Relaxed structures from a DFT study of an O vacancy near the interface of HfO2 on Ge(001)

They can include metastable forms and reference structures, such as a clean host or a free molecule. Learned potentials proposed many of the starting structures, and made any amorphous part.

A periodic cell (Ge88H4Hf37O85, charge +1, net moment 1 μB), relaxed in r2SCAN:
214
Lattice="11.3521 0 0 0 11.3521 0 -0.0988 -0.4446 27.7928" pbc="T T T"
Ge 0.289 2.44 0.482
Ge 5.813 7.944 0.526
Ge 11.071 8.745 0.467
Ge 2.608 0.065 0.61
Ge 5.072 3.225 0.639
Ge 3.244 4.983 0.624
Ge 8.096 5.513 0.56
Ge 8.76 11.261 0.721
Ge 9.785 7.008 1.687
Ge 7.043 9.77 1.728
Ge 4.168 1.374 1.928
Ge 1.417 4.078 1.938
Ge 4.144 6.873 1.934
Ge 6.88 4.071 2.049
Ge 1.275 9.891 1.973
Ge 10.054 1.384 2.089
Ge 11.256 5.592 3.156
Ge 8.451 8.401 3.249
Ge 5.629 11.218 3.192
Ge 2.742 8.402 3.264
Ge 2.743 2.667 3.438
Ge 8.456 2.736 3.361
Ge 5.59 5.587 3.455
Ge 11.335 11.245 3.518
Ge 7.038 1.245 4.691
Ge 9.883 4.217 4.707
Ge 1.324 6.962 4.657
Ge 4.21 9.829 4.671
Ge 4.171 4.121 4.795
Ge 7.051 7.035 4.758
Ge 9.836 9.786 4.758
Ge 1.391 1.306 4.901
Ge 5.642 2.694 6.126
Ge 2.743 5.574 6.12
Ge 5.621 8.445 6.142
Ge 11.291 8.368 6.119
Ge 8.438 11.229 6.145
Ge 11.285 2.783 6.174
Ge 8.477 5.619 6.154
Ge 2.845 11.217 6.197
Ge 9.856 1.322 7.541
Ge 7.052 4.151 7.523
Ge 4.176 6.995 7.516
Ge 1.369 9.783 7.532
Ge 4.259 1.311 7.597
Ge 1.371 4.19 7.587
Ge 9.9 7.001 7.602
Ge 7.049 9.841 7.584
Ge 11.299 -0.124 8.912
Ge 5.611 5.578 8.915
Ge 5.668 -0.102 9.011
Ge 2.821 2.763 8.966
Ge 8.484 2.777 8.957
Ge 11.318 5.587 9.013
Ge 2.769 8.38 8.959
Ge 8.499 8.457 8.998
Ge 1.368 1.303 10.286
Ge 7.043 7.002 10.311
Ge 4.209 9.789 10.334
Ge 7.105 1.351 10.376
Ge 9.925 4.15 10.411
Ge 4.217 4.205 10.41
Ge 1.353 7.023 10.445
Ge 9.942 9.866 10.455
Ge 2.765 -0.126 11.663
Ge 8.501 5.659 11.725
Ge 5.611 8.37 11.743
Ge 8.569 0.016 11.832
Ge 0.002 2.656 11.778
Ge 5.685 2.769 11.76
Ge 2.752 5.594 11.851
Ge -0.009 8.448 11.939
Ge 4.172 1.297 13.015
Ge 7.048 9.913 13.026
Ge 7.233 4.104 13.114
Ge 1.267 4.172 13.223
Ge 4.184 6.994 13.252
Ge 9.883 6.998 13.315
Ge 1.481 9.93 13.295
Ge 10.005 1.353 13.399
Ge 5.889 5.67 14.319
Ge 5.54 -0.132 14.38
Ge 2.812 2.699 14.437
Ge 10.785 5.094 14.519
Ge 8.209 8.392 14.497
Ge 9.075 3.306 14.556
Ge 3.191 8.783 14.618
O 6.806 7.23 14.705
Ge 0.289 0.113 14.834
O 4.423 10.048 15.209
H 6.287 0.628 15.481
O 3.973 3.155 15.592
H 11.275 5.307 15.939
O 5.917 5.268 16.05
O 3.129 5.644 16.161
O 2.664 8.479 16.24
O 8.056 8.84 16.21
O 8.67 3.064 16.251
O 11.069 10.761 16.316
O 8.555 5.973 16.684
Hf 6.718 7.166 16.867
O 0.221 7.754 16.886
O 5.043 8.041 17.245
Hf 4.187 4.4 17.308
Hf 2.013 6.778 17.36
O 2.271 10.726 17.356
O 4.429 0.734 17.48
O 5.897 3.056 17.461
Hf 7.604 4.236 17.513
Hf 4.251 9.854 17.476
O 8.321 0.544 17.563
O 2.457 3.173 17.81
O 6.242 10.411 17.753
O 0.416 5.564 17.933
Hf 0.607 9.552 17.853
Hf 6.362 1.177 18.06
Hf 10.004 6.809 18.095
Hf 8.295 9.905 18.124
Hf 2.586 1.177 18.168
O 6.03 5.634 18.388
O 10.031 8.876 18.356
O 7.752 7.783 18.548
O 0.524 1.331 18.676
Hf 9.774 1.559 18.703
O 3.055 5.543 18.714
O 2.033 8.244 18.814
O 10.484 3.538 18.93
O 8.02 2.711 18.998
O 8.514 5.283 19.014
Hf 1.058 4.024 19.098
O 9.786 -0.285 19.495
O 4.084 9.881 19.526
O 0.988 10.302 19.783
O 5.808 0.897 19.945
O 4.332 3.626 19.951
Hf 6.936 6.514 19.951
O 10.381 6.698 20.038
O 7.555 10.118 20.028
O 2.941 1.022 20.073
Hf 9.141 4.008 20.501
O 5.979 8.159 20.583
O 1.413 5.264 20.729
Hf 3.485 5.361 20.729
Hf 2.448 9.093 20.686
Hf 0.785 0.776 20.8
O 10.024 1.875 20.821
O 1.219 2.786 20.8
Hf 5.67 10.245 20.761
Hf 4.53 2.05 21.084
O 3.364 7.303 21.248
Hf 9.117 10.333 21.272
O 7.978 5.525 21.365
O 5.44 5.755 21.451
O 10.535 4.54 21.835
Hf 10.843 6.742 21.942
O 0.842 8.347 22.001
O 9.357 8.483 21.984
O 8.079 3.127 22.094
O 4.091 9.539 22.068
O 1.913 10.87 22.084
O 10.783 -0.225 22.212
O 5.345 0.33 22.372
Hf 5.08 7.711 22.387
O 8.168 0.27 22.478
Hf 1.05 3.976 22.48
O 3.087 4.427 22.518
O 3.208 1.788 22.59
O 5.376 3.161 22.687
Hf 6.786 4.59 22.746
Hf 9.513 1.865 22.849
O 6.72 9.307 22.751
O 0.23 2.105 23.25
Hf 3.527 -0.098 23.395
O 0.815 5.865 23.402
O 6.697 6.757 23.403
Hf 0.576 9.81 23.386
O 9.504 6.444 23.505
Hf 8.285 8.147 23.778
Hf 6.659 -0.227 23.961
Hf 3.771 3.263 24.046
O 4.524 7.501 24.332
O 2.381 9.753 24.287
O 10.308 9.019 24.426
O 9.422 3.368 24.458
O 1.739 3.692 24.57
O 9.396 0.901 24.687
O 7.234 4.66 24.703
O 4.901 10.458 24.73
O 0.307 -0.178 25.047
O 2.937 1.388 24.973
O 6.827 1.555 24.966
O 4.679 4.772 24.996
O 7.96 9.88 24.975
Hf 0.964 1.751 25.147
Hf 9.222 5.358 25.153
Hf 5.957 6.295 25.333
Hf 1.394 5.713 25.378
O 8.037 7.02 25.563
Hf 3.574 8.816 25.623
Hf 9.777 10.536 25.637
Hf 8.41 2.273 25.843
O 2.132 7.475 25.824
O 10.948 5.673 26.085
O 10.965 2.345 26.636
O 5.168 7.82 26.685
O 2.425 4.795 26.879
H 0.294 7.936 26.948
H 5.468 2.377 27.033
O 8.544 4.098 26.971
O 8.556 0.491 27.058
O 3.277 9.961 27.24
O 1.434 0.851 27.593
O 6.612 6.029 27.636
O 9.873 9.69 27.623

A periodic cell (Ge88H4Hf37O85), relaxed in r2SCAN:
214
Lattice="11.3521 0 0 0 11.3521 0 -0.0988 -0.4446 27.7928" pbc="T T T"
Ge 11.08 8.83 0.407
Ge 0.389 2.483 0.483
Ge 8.185 5.535 0.515
Ge 5.88 7.967 0.497
Ge 2.699 0.072 0.589
Ge 5.144 3.254 0.644
Ge 8.749 0.015 0.657
Ge 3.332 5.025 0.672
Ge 9.849 7.05 1.649
Ge 7.091 9.816 1.703
Ge 4.235 1.397 1.927
Ge 1.314 9.921 1.935
Ge 10.101 1.423 2.045
Ge 1.493 4.109 1.958
Ge 6.959 4.115 2.033
Ge 4.231 6.912 1.954
Ge 11.31 5.631 3.145
Ge 2.783 8.433 3.248
Ge 8.504 8.435 3.222
Ge 5.683 11.238 3.196
Ge 8.517 2.766 3.349
Ge 2.813 2.692 3.447
Ge 5.661 5.607 3.463
Ge 0.018 11.274 3.484
Ge 7.096 1.274 4.689
Ge 9.934 4.248 4.699
Ge 1.375 6.991 4.658
Ge 7.11 7.067 4.746
Ge 9.883 9.813 4.749
Ge 4.246 9.856 4.667
Ge 4.231 4.151 4.815
Ge 1.431 1.328 4.875
Ge 5.698 2.712 6.142
Ge 2.782 5.6 6.141
Ge 8.521 5.644 6.148
Ge -0.017 8.392 6.121
Ge 5.653 8.452 6.128
Ge -0.017 2.803 6.16
Ge 2.874 11.246 6.188
Ge 8.482 11.25 6.152
Ge 9.912 1.35 7.541
Ge 7.103 4.181 7.535
Ge 4.215 7.027 7.541
Ge 1.409 9.815 7.535
Ge 4.287 1.327 7.599
Ge 1.399 4.2 7.602
Ge 9.939 7.013 7.601
Ge 7.072 9.844 7.57
Ge -0.013 -0.103 8.93
Ge 5.635 5.582 8.936
Ge 5.672 -0.122 9.002
Ge 2.863 2.785 8.988
Ge 8.549 2.805 8.961
Ge -0.028 5.585 9.033
Ge 2.8 8.43 8.983
Ge 8.52 8.459 8.988
Ge 1.405 1.322 10.316
Ge 7.134 1.345 10.295
Ge 7.067 7.014 10.319
Ge 1.382 7.029 10.418
Ge 4.219 9.827 10.415
Ge 9.957 9.868 10.444
Ge 4.249 4.215 10.452
Ge 9.936 4.172 10.49
Ge 5.753 2.706 11.722
Ge 2.802 -0.035 11.775
Ge 8.554 0.022 11.782
Ge 0.095 2.701 11.832
Ge 8.454 5.665 11.798
Ge 5.663 8.386 11.771
Ge 2.78 5.67 11.865
Ge -0.032 8.4 11.909
Ge 7.066 9.948 13.047
Ge 4.215 1.428 13.146
Ge 7.14 4.121 13.166
Ge 9.953 1.394 13.335
Ge 1.417 4.178 13.299
Ge 4.353 6.952 13.302
Ge 1.521 9.815 13.268
Ge 9.857 6.996 13.355
Ge 5.508 -0.155 14.421
Ge 5.228 4.956 14.399
Ge 10.832 5.074 14.5
Ge 8.131 8.366 14.517
Ge 3.361 3.253 14.557
Ge 9.037 3.335 14.574
Ge 3.243 8.691 14.642
Ge 11.255 11.081 14.632
O 6.707 7.319 14.668
O 4.361 10.038 15.227
H 6.311 0.483 15.573
H 11.222 5.321 15.947
O 5.811 5.149 16.074
O 3.255 2.715 16.229
O 2.591 8.436 16.232
O 8.095 8.84 16.244
O 8.641 3.011 16.276
O 10.883 10.802 16.263
O 3.009 5.573 16.42
O 8.428 5.912 16.646
Hf 6.572 7.085 16.701
O 0.002 7.932 17.035
O 4.982 8.072 17.178
O 4.347 0.526 17.401
Hf 7.44 4.175 17.45
Hf 1.829 6.891 17.441
O 8.094 0.479 17.492
O 5.708 2.993 17.508
O 2.067 10.698 17.477
Hf 4.026 9.799 17.551
Hf 3.97 4.379 17.686
Hf 2.483 1.327 17.877
O 0.249 5.646 17.908
Hf 6.233 1.099 17.995
Hf 0.275 9.707 18.061
Hf 8.161 9.781 18.136
Hf 9.797 6.72 18.18
O 6.112 10.271 18.222
O 2.194 3.345 18.27
O 5.78 5.575 18.396
Hf 9.721 1.528 18.523
O 7.596 7.687 18.456
O 0.5 1.19 18.578
O 9.882 10.858 18.796
O 8.306 5.243 18.936
O 2.797 5.714 18.948
O 1.862 8.355 18.884
O 9.863 8.587 18.919
O 7.994 2.687 18.951
O 10.433 3.45 18.967
Hf 0.837 4.314 19.349
O 3.94 9.888 19.568
O 2.901 1.117 19.837
O 5.764 0.971 19.892
O 4.259 3.756 19.928
Hf 6.758 6.455 19.878
O 0.596 10.219 20.07
O 7.76 10.18 20.131
O 10.253 6.067 20.154
Hf 9.039 4.029 20.448
O 5.948 8.169 20.493
O 10.06 1.332 20.597
Hf 5.746 10.241 20.567
Hf 0.956 0.858 20.726
Hf 2.426 9.109 20.766
O 1.223 2.869 20.853
Hf 3.398 5.433 20.9
Hf 9.595 10.341 20.927
Hf 4.476 2.087 20.978
O 1.24 5.452 21.058
O 7.838 5.463 21.297
O 3.337 7.366 21.351
O 5.361 5.792 21.487
O 10.434 3.922 21.902
Hf 10.96 6.733 21.936
O 9.534 8.542 21.898
O 8.039 3.017 22.019
O 4.182 9.567 22.033
O 2.016 10.846 22.009
O 0.886 8.311 22.126
O 5.431 0.342 22.239
O 10.905 -0.161 22.347
O 8.371 0.13 22.364
Hf 5.171 7.77 22.401
O 3.221 1.761 22.516
O 5.338 3.177 22.571
Hf 0.99 3.885 22.65
O 3.023 4.409 22.593
Hf 9.634 1.823 22.737
Hf 6.791 4.526 22.745
O 6.752 9.22 22.713
Hf 3.653 -0.118 23.32
O 9.511 6.416 23.348
O 0.335 2.027 23.38
O 6.762 6.705 23.378
O 0.606 5.72 23.54
Hf 0.605 9.858 23.455
Hf 8.376 8.188 23.646
Hf 6.816 -0.198 23.738
Hf 3.837 3.225 24.038
O 4.594 7.486 24.322
O 2.444 9.856 24.297
O 9.516 3.39 24.409
O 10.331 9.037 24.429
O 9.317 0.956 24.618
O 5.008 10.423 24.626
O 1.827 3.68 24.691
O 7.349 4.567 24.706
O 6.747 1.605 24.756
O 4.82 4.732 24.913
O 7.975 9.871 24.894
O 3.092 1.397 24.951
O 0.299 -0.172 25.136
Hf 9.349 5.375 25.068
Hf 1.111 1.704 25.244
Hf 6.063 6.301 25.302
Hf 1.423 5.73 25.456
O 8.126 7.002 25.469
Hf 3.674 8.863 25.563
Hf 9.722 10.602 25.59
Hf 8.282 2.401 25.656
O 2.171 7.524 25.689
O 10.973 5.739 26.173
O 11.137 2.443 26.646
O 5.227 7.814 26.654
O 8.613 4.117 26.934
O 2.537 4.953 26.94
H 0.3 8.049 26.878
O 8.509 0.579 26.984
H 5.519 2.415 27.025
O 3.372 9.959 27.227
O 1.556 0.894 27.574
O 6.698 6.063 27.607
O 9.857 9.767 27.584

A periodic cell (Ge88H4Hf37O85, charge +1, net moment 1 μB), relaxed in r2SCAN:
214
Lattice="11.3521 0 0 0 11.3521 0 -0.0988 -0.4446 27.7928" pbc="T T T"
Ge 11.048 8.737 0.445
Ge 0.26 2.437 0.489
Ge 5.788 7.945 0.539
Ge 2.59 0.066 0.607
Ge 5.041 3.215 0.627
Ge 3.227 4.986 0.638
Ge 8.075 5.516 0.568
Ge 8.74 11.257 0.703
Ge 9.764 7.004 1.679
Ge 7.024 9.766 1.72
Ge 4.142 1.369 1.928
Ge 1.392 4.067 1.935
Ge 4.13 6.86 1.949
Ge 6.853 4.056 2.034
Ge 1.254 9.873 1.952
Ge 10.027 1.365 2.087
Ge 11.222 5.574 3.146
Ge 8.422 8.385 3.24
Ge 5.598 11.2 3.182
Ge 8.421 2.713 3.348
Ge 2.709 8.383 3.256
Ge 2.704 2.646 3.435
Ge 5.565 5.559 3.456
Ge 11.306 11.216 3.501
Ge 1.29 6.937 4.643
Ge 7.004 1.222 4.677
Ge 9.847 4.19 4.69
Ge 7.026 7.01 4.745
Ge 4.178 9.804 4.657
Ge 9.808 9.762 4.742
Ge 4.133 4.095 4.781
Ge 1.353 1.269 4.887
Ge 5.594 2.659 6.111
Ge 2.703 5.542 6.11
Ge 8.44 5.583 6.145
Ge 11.251 8.333 6.106
Ge 5.582 8.411 6.129
Ge 8.403 11.198 6.128
Ge 11.238 2.743 6.16
Ge 2.802 11.177 6.19
Ge 9.809 1.284 7.529
Ge 6.999 4.116 7.495
Ge 4.14 6.956 7.498
Ge 1.331 9.732 7.519
Ge 4.21 1.273 7.577
Ge 1.33 4.141 7.56
Ge 9.866 6.963 7.583
Ge 7.016 9.805 7.557
Ge 8.404 2.73 8.94
Ge 5.563 5.531 8.913
Ge 11.257 11.18 8.899
Ge 5.621 -0.144 8.986
Ge 2.769 2.717 8.962
Ge 11.277 5.534 8.994
Ge 2.723 8.315 8.961
Ge 8.454 8.413 8.985
Ge 1.319 1.247 10.27
Ge 7.001 6.954 10.296
Ge 4.179 9.736 10.296
Ge 7.018 1.313 10.365
Ge 9.852 4.106 10.355
Ge 4.164 4.161 10.4
Ge 1.33 6.92 10.437
Ge 9.899 9.809 10.427
Ge 2.764 -0.171 11.646
Ge 11.255 2.614 11.722
Ge 8.457 5.614 11.726
Ge 5.559 8.313 11.743
Ge 8.492 -0.033 11.791
Ge 5.587 2.717 11.794
Ge 2.697 5.485 11.908
Ge -0.034 8.36 11.893
Ge 6.986 9.873 12.993
Ge 4.044 1.308 13.088
Ge 7.178 4.059 13.098
Ge 1.246 3.979 13.226
Ge 1.429 9.841 13.198
Ge 9.921 1.263 13.324
Ge 4.144 6.943 13.266
Ge 9.881 6.933 13.298
Ge 5.479 -0.156 14.356
Ge 5.899 5.665 14.358
Ge 2.077 1.978 14.461
Ge 9.039 3.244 14.521
Ge 10.79 5.005 14.494
Ge 8.222 8.393 14.477
Ge 3.147 8.766 14.62
Ge 0.318 0.106 14.657
O 6.848 7.204 14.691
O 4.378 10.024 15.197
H 6.282 0.555 15.453
H 11.256 5.228 15.924
O 2.587 2.195 16.074
O 5.986 5.269 16.082
O 8.623 3.04 16.212
O 2.618 8.417 16.228
O 8.083 8.85 16.185
O 11.252 10.779 16.216
O 3.21 5.421 16.312
O 8.624 5.97 16.701
Hf 6.783 7.189 16.87
O 0.276 7.661 16.864
O 5.101 8.074 17.162
O 5.876 3.067 17.422
Hf 2.1 6.71 17.392
O 2.377 10.718 17.375
O 8.385 0.538 17.544
O 4.53 0.717 17.49
Hf 7.644 4.252 17.505
Hf 4.328 9.893 17.512
Hf 4.333 4.521 17.677
Hf 0.71 9.511 17.736
O 6.318 10.414 17.805
Hf 2.635 1.299 17.899
O 0.536 5.532 18.021
Hf 6.436 1.198 18.069
Hf 10.099 6.8 18.087
Hf 8.37 9.908 18.143
O 2.661 3.385 18.244
O 10.111 8.885 18.262
O 6.111 5.66 18.403
O 0.585 1.499 18.634
O 7.802 7.809 18.555
Hf 9.788 1.571 18.707
O 3.41 5.928 18.825
O 2.054 8.233 18.807
O 10.383 3.556 18.881
O 7.977 2.691 18.954
O 8.524 5.29 19.043
Hf 0.973 3.902 19.188
O 9.863 -0.284 19.478
O 4.131 9.875 19.541
O 1.038 10.307 19.686
O 5.854 0.92 19.946
O 2.98 1.132 19.964
O 4.531 3.753 19.994
Hf 6.993 6.552 19.984
O 10.418 6.77 20.037
O 7.631 10.139 20.052
Hf 9.112 4 20.523
O 6.019 8.19 20.593
Hf 0.946 0.742 20.69
O 1.482 5.212 20.695
Hf 2.48 9.092 20.659
O 9.938 1.912 20.798
Hf 3.517 5.423 20.788
Hf 5.727 10.273 20.763
O 1.156 2.752 20.908
Hf 4.535 2.076 21.028
Hf 9.198 10.374 21.274
O 8.002 5.55 21.402
O 3.357 7.337 21.368
O 5.476 5.819 21.498
O 10.556 4.579 21.779
Hf 10.825 6.793 21.948
O 0.832 8.388 21.989
O 9.365 8.514 21.994
O 1.988 10.852 22.015
O 8.074 3.147 22.133
O 4.148 9.58 22.061
O 10.871 -0.148 22.18
O 5.397 0.371 22.365
Hf 5.123 7.76 22.418
O 8.22 0.269 22.49
Hf 1.057 4.008 22.521
O 3.089 4.428 22.55
O 3.237 1.792 22.567
O 5.384 3.187 22.696
Hf 9.542 1.89 22.848
Hf 6.785 4.614 22.773
O 6.738 9.327 22.777
O 0.207 2.191 23.35
Hf 3.574 -0.078 23.364
O 0.809 5.899 23.396
O 6.72 6.792 23.445
Hf 0.605 9.86 23.366
O 9.509 6.472 23.526
Hf 8.297 8.179 23.801
Hf 6.689 -0.194 23.965
Hf 3.801 3.268 24.05
O 2.403 9.803 24.27
O 4.533 7.523 24.35
O 10.335 9.068 24.407
O 9.407 3.402 24.467
O 1.769 3.734 24.61
O 9.382 0.922 24.686
O 7.231 4.687 24.733
O 4.927 10.484 24.726
O 0.324 -0.135 25.04
O 2.967 1.419 24.966
O 6.815 1.584 24.981
O 4.683 4.791 25.018
O 7.978 9.902 24.995
Hf 0.996 1.788 25.178
Hf 9.222 5.387 25.171
Hf 1.403 5.751 25.377
Hf 5.958 6.314 25.355
O 8.052 7.048 25.599
Hf 3.579 8.851 25.611
Hf 9.799 10.571 25.632
Hf 8.408 2.302 25.839
O 2.118 7.53 25.801
O 10.958 5.694 26.089
O 10.947 2.357 26.647
O 5.148 7.836 26.704
O 2.412 4.879 26.914
H 0.271 7.933 26.925
H 5.43 2.356 27.023
O 8.547 4.112 26.989
O 8.556 0.508 27.058
O 3.28 9.983 27.238
O 1.42 0.861 27.598
O 6.59 6.033 27.648
O 9.864 9.695 27.615

A periodic cell (Ge88H4Hf37O85, charge +1, net moment 1 μB), relaxed in r2SCAN:
214
Lattice="11.3521 0 0 0 11.3521 0 -0.0988 -0.4446 27.7928" pbc="T T T"
Ge 10.987 8.849 0.43
Ge 0.407 2.485 0.478
Ge 5.8 7.968 0.545
Ge 2.645 0.048 0.635
Ge 3.3 5.035 0.594
Ge 8.085 5.538 0.593
Ge 8.659 0.06 0.702
Ge 5.101 3.257 0.685
Ge 9.759 7.071 1.683
Ge 7.02 9.828 1.729
Ge 1.463 4.145 1.927
Ge 4.17 1.401 1.951
Ge 10.056 1.469 2.035
Ge 4.135 6.907 1.96
Ge 1.242 9.913 1.96
Ge 6.881 4.116 2.107
Ge 11.248 5.635 3.14
Ge 5.614 11.245 3.222
Ge 2.705 8.426 3.273
Ge 8.426 8.455 3.255
Ge 2.756 2.73 3.449
Ge 8.465 2.771 3.381
Ge 11.299 -0.053 3.483
Ge 5.572 5.631 3.493
Ge 7.032 1.276 4.709
Ge 9.875 4.263 4.716
Ge 1.297 6.987 4.674
Ge 4.171 9.864 4.683
Ge 4.163 4.162 4.838
Ge 7.031 7.089 4.774
Ge 9.818 9.835 4.759
Ge 1.36 1.357 4.875
Ge 11.261 8.402 6.125
Ge 2.798 -0.088 6.191
Ge 8.414 -0.098 6.173
Ge 5.631 2.721 6.151
Ge 11.26 2.816 6.185
Ge 2.706 5.6 6.154
Ge 8.452 5.659 6.16
Ge 5.584 8.482 6.16
Ge 7.037 4.184 7.541
Ge 4.137 7.037 7.538
Ge 1.326 9.831 7.536
Ge 4.216 1.34 7.604
Ge 9.831 1.353 7.564
Ge 1.333 4.208 7.623
Ge 9.865 7.032 7.613
Ge 7.009 9.87 7.612
Ge 11.258 -0.099 8.946
Ge 5.564 5.596 8.922
Ge 5.61 -0.067 9.033
Ge 2.777 2.77 9
Ge 8.445 2.792 8.989
Ge 11.262 5.606 9.039
Ge 2.725 8.44 8.973
Ge 8.471 8.485 9.02
Ge 1.356 1.284 10.341
Ge 7.009 7.007 10.305
Ge 7.047 1.367 10.404
Ge 4.194 4.203 10.426
Ge 1.282 7.086 10.431
Ge 4.142 9.855 10.38
Ge 9.893 4.144 10.46
Ge 9.89 9.895 10.495
Ge 8.414 5.631 11.746
Ge 5.58 8.41 11.708
Ge 2.709 -0.096 11.82
Ge 11.276 2.564 11.835
Ge 5.609 2.748 11.831
Ge 2.706 5.649 11.786
Ge 8.523 0.069 11.874
Ge -0.009 8.521 11.984
Ge 6.934 9.983 13.027
Ge 1.131 4.273 13.11
Ge 4.02 1.46 13.187
Ge 7.159 4.081 13.185
Ge 9.807 7.038 13.236
Ge 4.113 7.07 13.177
Ge 10.028 1.222 13.522
Ge 1.299 10.072 13.477
Ge 5.742 5.668 14.292
Ge 5.414 -0.071 14.426
Ge 8.099 8.372 14.413
Ge 10.635 5.136 14.486
Ge 9.049 3.221 14.566
Ge 3.097 8.817 14.6
O 6.774 7.145 14.716
Ge 2.619 3.917 15.043
Ge 0.439 0.381 15.252
O 4.397 10.004 15.251
H 6.287 0.575 15.521
O 4.062 3.166 15.57
H 11.234 5.372 15.863
O 2.752 5.354 16.041
O 5.624 5.36 16.051
O 2.794 8.258 16.232
O 8.072 8.703 16.173
O 8.78 2.95 16.305
O 10.984 10.751 16.532
O 8.568 5.84 16.736
Hf 6.734 7.009 16.851
O 0.2 7.737 16.999
O 2.284 10.596 17.342
O 6.059 2.986 17.387
Hf 1.987 6.747 17.423
O 5.148 7.974 17.374
O 4.452 0.705 17.469
Hf 4.398 4.234 17.481
Hf 4.262 9.733 17.488
Hf 7.805 4.121 17.628
O 8.381 0.415 17.69
O 6.243 10.357 17.664
O 2.508 3.148 17.763
Hf 0.539 9.55 17.917
Hf 6.4 1.079 18.031
O 0.458 5.488 18
Hf 8.223 9.74 17.972
Hf 2.59 1.097 18.067
Hf 10.029 6.788 18.204
O 6.184 5.456 18.391
O 7.793 7.674 18.541
O 9.988 8.904 18.494
O 0.557 1.469 18.632
O 3.392 5.704 18.561
Hf 9.789 1.513 18.74
O 10.379 3.503 18.882
O 2.044 8.174 18.869
Hf 0.981 3.784 19.041
O 8.023 2.625 19.095
O 8.63 5.276 19.139
O 4.15 9.826 19.556
O 10.159 -0.175 19.738
O 4.406 3.579 19.694
O 1.119 10.296 19.769
O 5.842 0.818 19.902
O 7.647 10.097 19.937
O 2.959 1.019 19.969
Hf 6.979 6.433 19.985
O 10.511 6.81 20.092
O 1.55 5.09 20.53
Hf 9.165 3.943 20.624
Hf 3.545 5.344 20.596
O 6.046 8.101 20.604
Hf 2.487 9.058 20.719
Hf 0.695 0.688 20.774
O 1.188 2.68 20.813
Hf 5.759 10.183 20.79
Hf 4.538 2.004 20.946
O 10.025 1.961 20.89
Hf 9.155 10.264 21.237
O 3.366 7.236 21.273
O 7.97 5.46 21.45
O 5.465 5.716 21.432
O 10.631 4.627 21.77
Hf 10.862 6.788 22.02
O 9.365 8.437 22.046
O 0.846 8.409 22.091
O 4.093 9.481 22.092
O 1.889 10.882 22.107
O 10.739 -0.18 22.318
O 8.136 0.204 22.331
O 5.371 0.283 22.315
O 8.15 3.113 22.267
O 3.174 4.31 22.347
Hf 1.139 3.967 22.413
Hf 5.096 7.653 22.401
O 3.28 1.742 22.513
O 5.442 3.102 22.469
O 6.727 9.275 22.737
Hf 6.749 4.55 22.824
Hf 9.56 1.79 22.913
O 0.234 2.198 23.296
O 0.936 5.874 23.324
Hf 3.557 -0.113 23.366
O 6.736 6.696 23.452
Hf 0.559 9.878 23.476
O 9.56 6.411 23.585
Hf 8.299 8.116 23.826
Hf 6.717 -0.182 23.923
Hf 3.889 3.17 23.926
O 4.574 7.515 24.352
O 2.331 9.91 24.415
O 1.905 3.72 24.491
O 10.262 9.091 24.487
O 8.805 0.842 24.61
O 9.472 3.255 24.576
O 4.883 4.776 24.624
O 4.933 10.427 24.685
O 6.383 1.685 24.828
O 7.322 4.474 24.812
O 3.017 1.389 24.918
O 0.07 0.033 25.029
O 7.854 9.792 25.016
Hf 1.062 1.836 25.153
Hf 9.319 5.285 25.224
Hf 1.518 5.743 25.317
Hf 5.998 6.292 25.373
O 8.056 6.923 25.596
Hf 3.63 8.878 25.619
Hf 9.608 10.634 25.642
Hf 7.977 2.456 25.695
O 2.15 7.541 25.726
O 11.079 5.64 26.047
O -0.066 2.581 26.648
O 5.167 7.802 26.686
O 2.711 4.909 26.761
H 0.15 8.025 26.883
O 8.385 0.632 27.026
O 8.553 4.094 27.028
H 5.53 2.44 27.071
O 3.367 9.934 27.298
O 1.476 0.807 27.586
O 6.576 6.02 27.649
O 9.777 9.814 27.601
